Computed values

With HSE06, we obtain for Cu2 O4 S1 (Fddd) a computed least direct gap of 3.05 eV.
With r2SCAN+rVV10, we obtain for Cl6 Cs1 V1 (R-3m) a volume of 27.4 Å³/atom.
With r2SCAN+rVV10 with independent particles and HSE06's gap, at 589 nm, we obtain for Au2 Cs3 N12 Rb3 (C2/m) (gap: HSE06, wavelength: 589, thickness: 500) a refractive index at 589 nm of 2.37 and a birefringence at 589 nm of 0.550.
With HSE06, we obtain for F5 Pb1 Tl3 (I4) a computed least direct gap of 3.41 eV.
With r²SCAN, we obtain for nickelskutterudite (NiAs3) (Im-3) a density of 6.50 g/cm³, an energy above competing phases of 18 meV/atom, a cohesive energy of 3.51 eV/atom and a states at Fermi level of 0.59 per eV per atom. As measured, it has a density of 6.43 g/cm³ (skutterudite).
With PBE, we obtain for Gd1 Mg2 (P6/mmm) a largest atomic moment of 7.16 μB, a magnetisation of 0.00 T, a size of the spin polarisation at Fermi level of 0.0 % and a lead of parallel spins over the best other order of -20 meV per magnetic atom.
Calculations on TlFe2Se2 (C2/m) with r²SCAN yield a volume of 21.5 Å³/atom.
Calculations on Mg3 Ru1 Tb2 (P4/mmm) with r²SCAN yield a density of 5.75 g/cm³, an energy above competing phases of -3 meV/atom and a states at Fermi level of 0.42 per eV per atom.
With r²SCAN, we obtain for P1 Re1 Ti1 (Pnma) (no spin) a volume of 14.2 Å³/atom.
Calculations on orpiment (As2S3) (P21/c) with HSE06 yield a computed band gap of 2.78 eV. In the lab, As2S3 (P21/c) shows a band gap of 2.5 eV (monoclinic).
Calculations on Bi1 O7 P2 Rb1 (Cm) with r²SCAN yield a magnetic moment of 0.00 μB/atom.
Calculations on Br1 Ir1 Se1 (Pmn2_1) with r2SCAN+rVV10 yield a computed band gap of 0.34 eV.
With r²SCAN, we obtain for KAgAc2Se4 (R-3m) a density of 6.12 g/cm³ and a cohesive energy of 4.39 eV/atom.
Calculations on Co2 O4 P1 (I-42d) with r²SCAN yield a magnetic moment of 0.71 μB/atom.
With r2SCAN+rVV10, we obtain for Bi1 Eu1 O3 Sr2 (C2) a volume of 27.7 Å³/atom.
Calculations on Cu1 Rb1 Te1 (P6_3/mmc) with PBE yield a formation energy of -0.58 eV/atom.
With r²SCAN, we obtain for PbGd2Se4 (I-42d) a magnetic moment of 0.00 μB/atom.
Calculations on ordered BaI1.5Br0.5 (C2/m) with HSE06 yield a computed band gap of 5.01 eV.
With r2SCAN+U, we obtain for ferberite (FeWO4) a density of 7.46 g/cm³ and an energy above competing phases of -83 meV/atom. In the lab, FeWO4 (P2/c) shows a density of 7.51 g/cm³ (ferberite).
With r²SCAN, we obtain for KCaO6(O2) (I-4c2) a largest atomic moment of 0.31 μB, a magnetisation of 0.07 T and a lead of parallel spins over the best other order of -3 meV per magnetic atom.
Calculations on Cr2 O6 Re1 (P4_2/mnm) with r2SCAN+U yield a formation energy of -2.14 eV/atom.
With r²SCAN, we obtain for Ho2Pd2Cd (P4/mbm) a density of 10.14 g/cm³, an energy above competing phases of -17 meV/atom and a states at Fermi level of 0.66 per eV per atom.
With r²SCAN, we obtain for H3 Mn1 Pd1 (C2/c) a computed band gap of 0.00 eV.
With r²SCAN, we obtain for T2-V5SiB2 a bulk modulus of 239 GPa.
Calculations on Cl3 Fe1 (Imm2) with r2SCAN+U yield a density of 2.35 g/cm³. Measurements on Cl3 Fe1 (hexagonal, R-3) find a density of 2.9 g/cm³ (298 K).
Calculations on Al2 Ba1 S4 (Fddd) with r²SCAN yield a volume of 25.5 Å³/atom.
With HSE06, we obtain for Na1 P1 Rb2 (P6_3/mmc) a formation energy of -0.25 eV/atom.
Calculations on Pa1 Pt1 Si1 (I4_1md) with r²SCAN yield a magnetic moment of 0.11 μB/atom.
Calculations on Mo3Te4 (R-3) with r²SCAN yield a magnetic moment of 0.00 μB/atom.
With PBE, we obtain for CsFeCrO4 (P63) a largest atomic moment of 3.17 μB, a magnetisation of 0.27 T, a size of the spin polarisation at Fermi level of 100 % and a lead of parallel spins over the best other order of 55 meV per magnetic atom.
Calculations on IrGe2 (Fm-3m) with r²SCAN yield a magnetic moment of 0.00 μB/atom.
With PBEsol+DMFT at 600 K, we obtain for Cu2MgO4 (Fd-3m) (double counting: following, kelvin: 600) a magnetic ions' share of the states at the poorer edge of the gap by DMFT, taken as 0 if there is no gap or a wide band sets it of 38 %.